Formula  System  Method  Remark  Log10 of the uptake rate on Cu(111) over that on Si3N4 (150 °C)
bare Cu(111) versus amorphous Si3N4 with 4.3 NH2 and 4.3 NH per nm²  initial uptake of tetrakis(tert-butoxo)hafnium after the inhibitor acetylacetone (enol) (100 Pa; a layer with a one-molecule gap in each cell wherever it stays), precursor at 10 Pa  transition-state theory on rev-vdW-DF2//r²SCAN+rVV10 (no better than guessing on published processes)  this method missed its lab check on sticking probabilities; first steps on ideal surfaces, not a film's selectivity; one patch of a glass that a learned potential made; the slab has a lower form; this approach missed its lab check on selectivity; uptake on Cu(111) may be too high  -2.0